DFT results

Calculations on the (112̄0) surface of CrTi₂MoN₄ in #156 (5.6 Å thick film) with MACE-MPA-0 (machine-learned potential) yield a surface energy per unit area of 2.0 J/m².
Calculations on the (101̄0) surface of TiCu₂ in #191 (3.6 Å thick film) with optB86b-vdW (remark: doubtful: it includes the strain energy of another functional's geometry) yield a surface energy per unit area of 2.2 J/m².
Calculations on the (110) surface of Hf₃Zr₂C₂N₃ in #107 (9.1 Å thick film) with SevenNet-0 (machine-learned potential) yield a surface energy per unit area of 1.3 J/m².
With optPBE-vdW, we obtain for the (11-20) surface of Mn6CN2 in P-31m (9.4 Å film) (remark: doubtful: it includes the strain energy of another functional's geometry) a surface energy per unit area of 2.4 J/m².
Calculations on the (010) surface of Cs₂AgVS₄ in #70 (13.9 Å thick film) with HSE06 yield a surface energy per unit area of 0.2 J/m².
With PBEsol, we obtain for the (110) surface of ZrPd2In in Fm-3m (6.9 Å film) a surface energy per unit area of 1.5 J/m².
With r²SCAN, we obtain for the (10-10) surface of Hf6NiSe2 in P-62m (12.7 Å film) a surface energy per unit area of 1.3 J/m².
With SevenNet-l3i5 (machine-learned potential), we obtain for the (110) surface of MgMo4Ir5 in P4/mmm (7.8 Å film) a surface energy per unit area of 2.4 J/m².
With SCAN+rVV10, we obtain for the (101) surface of Zr₄AuGe in #124 (6.3 Å thick film) (remark: doubtful: it includes the strain energy of another functional's geometry) a surface energy per unit area of 2.0 J/m².
Calculations on the (101) surface of Ag2HgI4 in I-42m (5.7 Å film) with PBEsol yield a surface energy per unit area of 0.1 J/m².
With r²SCAN+SOC, we obtain for the (010) surface of Cu₂SnS₃ in #44 (17.1 Å thick film) a surface energy per unit area of 0.4 J/m².
Calculations on the (11-20) surface of NaGeP in P63mc (5.4 Å film) with LDA (remark: doubtful: it includes the strain energy of another functional's geometry) yield a surface energy per unit area of 0.6 J/m².